Simulation summary

With r2SCAN+rVV10 with HSE06 band edges, we obtain for lithium substituting for cadmium in CdTe (at the chemical-potential limit giving the lowest formation energy, Δμ(Li) = -1.77 eV, Δμ(Cd) = -1.03 eV (elemental references)) (remark: not checked against measurements) a formation energy at the VBM for charge state +1 of 1.30 eV, a formation energy at the VBM for charge state -1 of 1.02 eV and a defect formation energy E^f for a mid-gap Fermi level of 0.24 eV. With r2SCAN, we obtain for tetragonal (P42/nmc) HfO$_2$ co-doped with 3.12 at.% Al and 3.12 at.% P (cation basis) (no applied stress, one SQS realization with cell contents Hf$_{30}$AlPO$_{64}$) (remark: not checked against measurements; the tetragonal cell is distorted, and is tetragonal only on average) a shortest lattice parameter of the pseudocubic cell of 5.052 Å, a second-longest pseudocubic lattice parameter of 5.052 Å and a largest of the three pseudocubic cell lengths of 5.197 Å. Calculations on the hydrogen interstitial (H_i) in the vicinity of the monolayer MoS$_2$/a-SiO$_2$ interface (depth 0.4 Å in 1L-MoS$_2$ (from interface 1), 1 O neighbours at q = +1, 1 S neighbours at q = -1) with HSE06+D3(BJ) (remark: one site in one model; shallow levels aren't counted; its depth differs with its charge) yield a most stable charge state for E$_F$ at the valence band maximum of monolayer MoS$_2$ of 1 e and an energetically favored charge state for a Fermi energy at the bottom of the conduction band of single-layer MoS$_2$ of -1 e. With r2SCAN + transition-state theory with a kT/h prefactor, we obtain for a Si dangling bond (backed by two Si and one O) near the interface of HfSiO4 on Si(001) (0.6 Å into the Si from interface 2, the lower (001) face of Si against HfSiO4, total charge 0, reaction: Si-H + H2O → Si-OH + H2) (remark: one path at one site in one model; not checked against measurements) a log10 k$_f$ (k$_f$ in s⁻¹, ZPE-corrected) at 125 °C of -4.2, a log10 k$_f$ (k$_f$ in s⁻¹, ZPE-corrected) at 400 °C of 3.0, a decadic logarithm of the ZPVE-corrected rate constant of the reverse reaction in s⁻¹ at 125 °C of -4.1 and a decadic logarithm of the ZPVE-corrected rate constant of the reverse reaction in s⁻¹ at 400 °C of 3.1. With PBEsol ΔSCF on r2SCAN+rVV10 geometries, we obtain for an N atom (in C16H41HfN4; bonded to 2 C and Hf; one of 3 alike) of reacted Hf(NEt2)4 (turned into C16H41HfN4 (with H from the slab, on O)) on hydroxylated ($\bar{1}$11) face of monoclinic-phase HfO$_2$ bearing 2.3 terminal and 2.3 bridging OH groups per square nanometer (surface coverage 0.57 nm⁻²) (remark: not checked against measurements; other products may be lower) a N 1s XPS chemical shift relative to N bonded to 2 C and Hf in gaseous TDEAH, Hf(NEt2)4 of -0.61 eV. With HSE06 ΔSCF on r2SCAN+rVV10 geometries, we obtain for a surface O atom (bonded to Si, and to Ti of the adsorbate; 0.5 Å below the adsorbate-free surface's top heavy atom; one of 2 alike) beside the adsorbed product of the step O-H* + O-TiBr3* → (O)2TiBr2* + HBr (earlier: TiBr4 binds at O-H and loses Br as HBr) on SiO$_2$ (amorphous, 4.1 surface OH per nm²) (surface coverage 0.69 nm⁻²) (remark: its lab check passed, but had no case like this; one small patch, and a learned potential made the glass; the surface is metastable, as it has a lower form; the product may have lower forms) a BE(O 1s) relative to E$_{vac}$ of the surface prior to adsorption (single-line experimental calibration) of 537.36 eV and a ΔE$_B$(O 1s) relative to the substrate line of -0.81 eV. Calculations on the reaction SiH2CH3* + H* → SiH2* + CH4(g) (elimination from an adsorbed fragment; the group's CH3 leaves with the other site's H) at the two atoms of one dimer (Ge-SiH2CH3 and Ge-H) on otherwise H-covered Ge(001)-2×1 (2.56 nm² cell) with ωB97M-V//r2SCAN+rVV10 (remark: not checked against measurements) yield an E$_{act}$, measured from the start of the reaction coordinate of 2.78 eV. With LC-ωPBE-D3(BJ)/SMD//B3LYP-D4, we obtain for Ge-Si bond oxidation by H$_2$O$_2$ + NH$_3$ in water (SiGe, cluster model Ge(SiH$_3$)$_3$-SiH$_3$) (3 more explicit waters, c(etchant) = 1 mol/L, etchant preassembled, oxidation in multiple steps) (remark: this method missed its lab check) a Gibbs energy change ΔG for forming the prereaction complex from the separated reactants at 25 °C of 27.9 kJ mol⁻¹, a Gibbs free energy of the first transition state (Si-O bond formation) relative to the separated reactants at 25 °C of 60.9 kJ mol⁻¹, a Gibbs energy at 25 °C of intermediate 1 (bond not yet cleaved) with respect to the infinitely separated reactants of 55.8 kJ mol⁻¹, a Gibbs energy at 25 °C of the second transition state, where the germanium–silicon bond breaks, referenced to infinitely separated reactants of 88.0 kJ mol⁻¹, a ΔG(separated reactants → intermediate 2) at 25 °C (bond cleavage with no replacement) of 59.5 kJ mol⁻¹ and a G$_{rel}$(TS3) referenced to separated reactants, Ge-O bond making and O-O bond breaking, 25 °C of 103.0 kJ mol⁻¹. Calculations on an In atom (neighbours O at 2.10, 2.17, 2.24 and 2.35 Å; nearest metal In at 3.16 Å; 2.08 Å from the defect) with the most spin in its sphere at an O vacancy holding one H (charge 0; as H on metal; the missing O was bonded to 2 In and 1 Ga; nearest metals In at 2.1 Å, Ga at 2.2 Å, In at 2.4 Å, Zn at 3.8 Å and In at 3.9 Å) in a-InGaZnO (In:Ga:Zn = 10:1:1) with r2SCAN (remark: not checked against measurements; a learned potential made the glass; it may ionize in a larger cell; this method's Ga and In couplings were 30 to 70% too small in two measured radicals; the isotropic part lacks core polarization; this form is never the stable one in HSE06) yield a Fermi contact term for ¹¹⁵In of 5055 MHz, an A$_{min}$(¹¹⁵In) (hyperfine principal value of smallest magnitude) of 4973 MHz, an intermediate-magnitude principal value of the ¹¹⁵In hyperfine tensor of 4975 MHz and a principal value of A(¹¹⁵In) with the largest magnitude of 5217 MHz. With HISS, we obtain for a Ga vacancy near the interface of Al2O3 on Ga-terminated GaAs(001) (0.8 Å into the GaAs from interface 1, the upper cation-terminated (001) face of GaAs against Al2O3, at a site bonded to 2 As + 2 O) (remark: one site in one model; includes a wider rearrangement of the stack; not converged with the cell's size; the same calculation in HSE06 missed its lab check) a defect effective U parameter centered on charge state 0 of -0.35 eV. With r2SCAN+rVV10, we obtain for the reaction Si-Si + CH3OH → Si-OCH3 + H-Si of one molecule with one Si-Si bond in amorphous Si$_{40}$C$_{44}$H$_{60}$ (SiC:H, [H] = 42 at.%) (IS with molecule adjacent, typical 2.47 Å Si–Si bond with attacked Si (3 C, 1 Si) and leaving Si (3 C, 1 Si, angles to the bond 94°, 119°, 126°)) (remark: the glass is a bond-switching model) a QTAIM charge of the attacked Si center of 1.95 e, a partial charge (Bader) on the leaving Si of 2.06 e, a q$_{Bader}$(O of the molecule) of -1.21 e and a QTAIM charge of the transferred H atom of 0.61 e. With r2SCAN+rVV10, we obtain for Si(111) terminated with 1 ML F (one per top Si atom) and carrying an extra 6.9 F/nm² (1.15 nm² slab cell) (remark: a rebuilt layer, which a real surface needn't reach; from a provisional projection) a ⟨ICOHP⟩ of F–Si bonds, added F bound to 1 Si of -8.33 eV and an average covalent bond order ICOBI between F and Si for newly added F bonded to 1 Si of 0.65.